DFT results

- Ba2SrRuO6 [R-3]: MACE-MPA-0 (machine-learned potential) (remark: not the ground state) lowest optical phonon at the zone centre (negative if imaginary) 48.04 cm⁻¹